First-principles data

Tb2IrZn in P21/m by r2SCAN meta-GGA → phonon-limited resistivity at 300 K 46.7 μΩ cm
CdP2 in Pna21 by r2SCAN+rVV10 → density 4.18 g/cm³, energy above competing phases -29 meV/atom, cohesive energy 2.98 eV/atom; vs experiment: density = 4.19 g/cm³ (α, single crystal, directly measured density)
Na3NiO3 in P-1, temperature: 300 by HSE06 hybrid DFT (remark: without scattering by spins) → lattice thermal conductivity in its best direction at 300 K by the Boltzmann equation in HSE06 2.84 W/(m K), mean lattice thermal conductivity with one isotope of each element at 300 K by the Boltzmann equation in HSE06 2.55 W/(m K), lattice thermal conductivity along a at 300 K by the Boltzmann equation in HSE06 2.28 W/(m K), lattice thermal conductivity along b at 300 K by the Boltzmann equation in HSE06 2.78 W/(m K), lattice thermal conductivity along c at 300 K by the Boltzmann equation in HSE06 2.54 W/(m K)
LiZnF3 in R3c by r2SCAN meta-GGA → density 4.21 g/cm³, energy above competing phases 6 meV/atom, cohesive energy 3.95 eV/atom
ordered CuGa0.5Al0.5Se2 in I-4 by r2SCAN meta-GGA → lattice thermal conductivity in its best direction at 300 K by the Boltzmann equation in r2SCAN 6.80 W/(m K)
ordered Mg0.5Cd0.5GeAs2 in I-4 by HSE06 hybrid DFT → calculated least direct gap 1.04 eV
Y6Ir2O in C2/m by r2SCAN meta-GGA → density 7.28 g/cm³, energy above competing phases 69 meV/atom, cohesive energy 5.83 eV/atom, states at Fermi level 0.68 per eV per atom
IrPt in R-3m by r2SCAN+D4 → magnetic moment 0.00 μB per atom
Li2Pr2Cu15 in R-3m by r2SCAN meta-GGA → ratio of the second-greatest to the greatest of the three principal plasma energies 0.69, share of sunlight that a flat surface absorbs 27 %, transmittance of daylight through a film 200 nm thick 0.00 %, plasmonic quality −ε1/ε2 at 555 nm 0.71, reflectance at 555 nm 62 %, contrast of the reflectance between polarisations at 555 nm 12 points
Cu2CdSnTe2S2 in Fmm2 by HSE06 hybrid DFT → lattice thermal conductivity along a at 300 K by the Boltzmann equation in HSE06 3.71 W/(m K), lattice thermal conductivity along b at 300 K by the Boltzmann equation in HSE06 3.37 W/(m K), lattice thermal conductivity along c at 300 K by the Boltzmann equation in HSE06 2.80 W/(m K), free path beyond which half of the heat is carried at 300 K by the Boltzmann equation in HSE06 118.2 nm, mean lattice thermal conductivity with one isotope of each element at 300 K by the Boltzmann equation in HSE06 3.32 W/(m K), share of the heat-carrying phonons' scattering that is by four-phonon collisions at 300 K by the Boltzmann equation in HSE06 15.6 %
Ba3Pd4Sb4 in C2/m by the Boltzmann equation for a metal (on r2SCAN's electron-phonon coupling, with PBEsol's spin-orbit correction) → mean free path of electrons at 300 K in r2SCAN, with any correction for spin-orbit coupling 4.4 nm, phonon-limited resistivity at 300 K in r2SCAN, with any correction for spin-orbit coupling 68.01 μΩ cm, resistivity at 300 K of a square wire 8 nm wide in r2SCAN, with any correction for spin-orbit coupling 64.2 μΩ cm, Drude lifetime of the electrons at 300 K 8.7 fs, ratio of the highest to the lowest resistivity by direction in r2SCAN, with any correction for spin-orbit coupling 2.74, phonon-limited resistivity at 300 K along the best direction in r2SCAN, with any correction for spin-orbit coupling 46.02 μΩ cm
BiScO3 in C2/c by HSE06 hybrid DFT → calculated least direct gap 3.99 eV
AlWO4 in C2/m by AMSET without the carriers' screening of phonons (r2SCAN's bands fitted to HSE06's, with spin-orbit coupling) → share of polar phonons in the pure crystal's scattering of electrons at 900 K 96 %, ratio of the best axis's peak power factor with electrons at 900 K by AMSET to the worst axis's at that doping 2.7, peak power factor with electrons at 900 K by AMSET along the best axis 4.4 μW/(cm K²), conductivity with 10¹⁹ electrons per cm³ at 900 K by AMSET 1 S/cm, mobility with 10¹⁹ electrons per cm³ at 900 K by AMSET 1 cm²/(V s)
Al2Te2Se in Cc by r2SCAN's bands fitted to HSE06's (with spin-orbit coupling) → band gap of the bands used, in HSE06 with spin-orbit coupling 2.64 eV
Nd2Pd2Ag in P4/mbm by r2SCAN meta-GGA → formation energy -0.69 eV per atom
GaV3O9 in C2/c by r2SCAN meta-GGA → magnetic moment 0.00 μB per atom
La2InTe in Cmcm by r2SCAN+rVV10 → bulk modulus 56 GPa
alpha-PbO2-type SnO2 in Pbcn by r2SCAN meta-GGA → magnetic moment 0.00 μB per atom
BaGaBi2 in C2/c by r2SCAN meta-GGA → formation energy -0.58 eV per atom
LiBC in P63/mmc by HSE06 hybrid DFT → calculated band gap 1.58 eV
Ca6N3I2Cl in P-3m1 by DD-RSH-CAM with spin-orbit coupling → calculated band gap 3.79 eV
Cu3BSe4 in I-42m by r2SCAN meta-GGA → formation energy -0.22 eV per atom
Ta5W11 in Pm by DFT (PBEsol) → calculated band gap 0.00 eV
V2B3 in Cmcm by r2SCAN meta-GGA → phonon-limited resistivity at 300 K along the best direction in r2SCAN 10.66 μΩ cm